formula  symmetry  functional  remark  magnetization M [Bohr magnetons per atom]
triclinic YPS4  P-1  r²SCAN+rVV10  -  0.00
GeO2  Pmmn  HSE06+D3  -  0.00
hexagonal LaPd3  P63/mmc  r2SCAN  -  0.00
rhombohedral LaGdAl2O6  R32  r2SCAN  the magnetic order is undecided  0.70
hexagonal ZrAuGa  P-6m2  r²SCAN+rVV10  -  0.00
cubic LaPd3B  Pm-3m  r²SCAN+rVV10  -  0.00
orthorhombic RaSrNi2Si2  Pcca  r2SCAN  -  0.00
hexagonal LaAgSi  P-6m2  r2SCAN  -  0.00
hexagonal LaPtIn  P-62m  r²SCAN+rVV10  -  0.00
orthorhombic LuRe2SiC  Cmcm  r2SCAN  -  0.00
trigonal Cs4PdPtC4  P-3m1  r²SCAN+rVV10  -  0.00
Ta2RuPtSn2  P-4m2  PBE  -  0.00
Cs5GdO4  P21  r2SCAN  the magnetic order is undecided  0.70
orthorhombic NdCoAl2  Cmcm  r2SCAN  4f moments left out  0.00
stishovite (SiO2)  -  r2SCAN  -  0.00
tetragonal Ti5Rh4Pb2  I4/mmm  r²SCAN+rVV10  -  0.25
monoclinic SbPO4  P21/m  BEEF-vdW  -  0.00
tetragonal Rb3BN2  I4/mmm  r²SCAN+rVV10  -  0.00
hexagonal ordered Mg0.5Hg0.5O  P63/mmc  r²SCAN+rVV10  -  0.00
orthorhombic GeS  Pnma  r²SCAN+rVV10  -  0.00
trigonal SrBNCl2  P321  r²SCAN+rVV10  -  0.00
orthorhombic YZr3AlGe3  Pmm2  r2SCAN  -  0.00
ZrCoBi  F-43m  r2SCAN  -  0.00
marcasite-type OsP2  Pnnm  r2SCAN  -  0.00